Calculated properties

Sodium on the indium site in ZnInGaO4 (space group R3m) (ordered model, neutral) was studied in PBEsol, where its Na–O distance (6th nearest O atom) equals 2.41 angstrom and its spring constant along the line from sodium to the 6th closest oxygen atom equals 0.5 eV/Å².